Computed values

| formula | symmetry | theory | formation energy [eV/atom] | experiment |
|---|---|---|---|---|
| orthorhombic Y2Zn5Si | Cmcm, No. 63 | r2SCAN meta-GGA | -0.5 | - |
| orthorhombic Sc3MnC3 | Cmcm, No. 63 | r2SCAN meta-GGA | -0.5 | - |
| B20 CoSi | P213 | r2SCAN meta-GGA | -0.5 | formation enthalpy -100.42 kJ/mol |
| LiCu2Sn | P63/mmc | r2SCAN meta-GGA | -0.2 | - |